Formula  Symmetry  Theory  Result  observed
Pt3Ti3GeSi2  P-62m  PET-OMat-S (machine-learned potential)  VRH shear modulus G 62.97 GPa; polycrystalline Young's modulus (Hill) 168.5 GPa; elastic tensor component C11 254.2 GPa; elastic tensor component C12 138.3 GPa; elastic tensor component C13 140.6 GPa; elastic tensor component C33 215.7 GPa  -
PbK2SiTe4  C2/m  PET-MAD-S 1.6 (machine-learned potential)  VRH shear modulus G 13.11 GPa; polycrystalline Young's modulus (Hill) 33.99 GPa  -
Ta3Mo  Fm-3m  EAM (force field)  VRH shear modulus G 76.62 GPa; polycrystalline Young's modulus (Hill) 204.3 GPa; enthalpy of mixing ΔH_mix with respect to pure Im-3m molybdenum and Im-3m tantalum -85.63 meV atom⁻¹; ν_VRH 0.333; longitudinal wave velocity of the polycrystalline aggregate 4.466 km s⁻¹; polycrystalline transverse sound velocity 2.234 km s⁻¹  -
MgNa4Te2BrCl  I4mm  PET-MAD-S 1.6 (machine-learned potential)  VRH shear modulus G 15.52 GPa; polycrystalline Young's modulus (Hill) 38.85 GPa; highest zone-center phonon frequency of the computed cell 291.7 cm^-1  -
Zr6C2PN  R3  PET-OMAD-S (machine-learned potential)  VRH shear modulus G 86.76 GPa; polycrystalline Young's modulus (Hill) 219.6 GPa; highest zone-center phonon frequency of the computed cell 564.4 cm^-1; excess enthalpy over a mechanical mixture of R3c Zr3CN and R3c Zr3CP 13.18 meV atom⁻¹  -
ordered Cu3In1.5Ga0.5ScO6  P-31m  MACE-MPA-0 (machine-learned potential)  VRH shear modulus G 40.27 GPa; polycrystalline Young's modulus (Hill) 109.3 GPa; highest zone-center phonon frequency of the computed cell 681.6 cm^-1; excess enthalpy over a mechanical mixture of P-3m1 Cu2InGaO4 and P-3m1 Cu2InScO4 8.190 meV atom⁻¹; ν_VRH 0.357; longitudinal wave velocity of the polycrystalline aggregate 5.716 km s⁻¹  -
Cu2AgCo  Pmm2  MACE-MPA-0 (machine-learned potential)  VRH shear modulus G 42.64 GPa; polycrystalline Young's modulus (Hill) 114.9 GPa; ν_VRH 0.347  -
face-centered cubic aluminum  -  EAM (force field)  VRH shear modulus G 25.65 GPa; polycrystalline Young's modulus (Hill) 69.06 GPa; elastic tensor component C11 104.6 GPa; elastic tensor component C12 59.97 GPa; elastic tensor component C44 28.15 GPa; ν_VRH 0.346  shear modulus 26 GPa (fcc), Young's modulus 70.3 GPa (99% purity), C11 108 GPa (fcc), C12 62 GPa (fcc), C44 28.5 GPa (fcc), Poisson's ratio 0.355 (298 K)